Simulation summary

We ran r2SCAN+rVV10//rev-vdW-DF2 on the elementary step AlH3* → AlH2* + H* on D0₂₃-type ZrAl3(110) with Al termination (remark: the same calculation in rev-vdW-DF2 missed its lab check) and found that its activation barrier from the adsorbed reactant is 0.41 eV and its energy of the transition state relative to the gas-phase reactant is -2.05 eV. When substitutional Cu on the B site in zinc blende boron arsenide (total magnetic moment 1 μB for q = -1 and 0 μB for q = -2) is calculated with DD-r2SCAN, the mass-weighted displacement ΔQ between the charge states (-1/-2) is 1.25 amu^½ Å and the largest displacement of an atom between the charge states (-1/-2) is 0.06 Å. We ran rev-vdW-DF2 on an ordered monolayer of the carboxylic acid C7HF5O2 (R-COOH → RCOO* + H*, R = pentafluorophenyl, H* on a surface anion) on bare (-111)-oriented monoclinic ZrO2 surface (surface density 3.38 molecules per nm², 3 in each cell) (remark: this kind of calculation missed its lab check; such changes were mostly too negative) and found that its change in work function on coating (the step in the vacuum level, with no band bending) is -0.13 eV. We ran HSE06-D3(BJ) on r2SCAN+rVV10 geometries on a bilayer of MoSiGeN4 (N-Si-N-Mo-N-Ge-N from the bottom) on MoSiGeN4 (N-Ge-N-Mo-N-Si-N from the bottom) midway between AbBcBbA BaAcAaB and AbBcBbA CbBaBbC stacking (stacking sequence read from the bottom up, capital letters denote anions) (remark: not checked against measurements; sensitive to the layer spacing, which this method didn't relax) and found that its energy relative to AbBcBbA BaAcAaB stacking is 60.30 meV per unit cell. We ran r2SCAN on HSE06 geometries on C on O's site next to Ta on Hf's site in monoclinic HfO2 (P21/c) (charge -2, spin 1/2, on the O site with 4 Hf at a mean 2.20 Å, about C1 symmetry, nucleus: Hf with 6 O at 2.06 to 2.27 Å and 1 C at 2.19 Å, 3.42 Å from the atom with the most spin) and found that its net spin on the atom (in its Voronoi cell) is 0.025 electrons. When the O(P)-V(In) associate in InP (charge -1, spin 1/2, about Cs symmetry, nucleus: O with 3 In at 2.18 Å, part of the defect, 4.82 Å from the atom with the most spin) is calculated with r2SCAN on HSE06 geometries (remark: in a test radical the isotropic part was over 25% off the all-electron value), the isotropic ¹⁷O hyperfine coupling a is 0.30 MHz and the axial ¹⁷O hyperfine coupling b (A∥ = a + 2b) is -0.14 MHz. When the reaction NiCp2(g) + 5 N2H4(g) → Ni(s) + 10 HCN(g) + 10 H2(g) is calculated with RPBE//rev-vdW-DF2 (remark: this method missed its lab check, putting depositions too far uphill), the electronic reaction energy is 7.99 eV, the reaction free energy with each gas at 1 bar (200 °C) is -4.24 eV, the reaction free energy with each gas at 1 bar (300 °C) is -6.21 eV and the reaction free energy with each gas at 1 bar (400 °C) is -8.20 eV. When a C atom (bonded to 3 H and C; one of 8 alike) of intact adsorbed Hf(NEt2)4 on Ru(0001)-(2×2) with 0.25 ML of O in hcp sites (θ = 0.57 nm⁻²) is calculated with r2SCAN+rVV10, the bond length C-H is 1.09 Å, the bond length C-C is 1.53 Å and the height above the adsorbate-free surface's top heavy atom is 6.0 Å.